Computed values

substitutional P on Si site 5 (1 Ti and 4 Si neighbours) in plane 1 of the a-Ti₀.₅₀Si₀.₅₀/Si contact (wide sample 6) / r2SCAN (VASP, relaxed) / segregation energy from the bulk: -0.44 eV / shift of the electron barrier: -0.051 eV / volume added by the dopant: -4.04 Å³
arsenic dopant replacing germanium at site 3 of atomic plane 4 (coordinated by 1 Ge and 3 Si) at the interface between Si₀.₅Ge₀.₅ and amorphous Ti₀.₅₀(Si,Ge)0.50, sample 2 / r2SCAN (our DFT code, on VASP's structure) / segregation energy from the bulk: -0.33 eV / shift of the electron barrier: -0.451 eV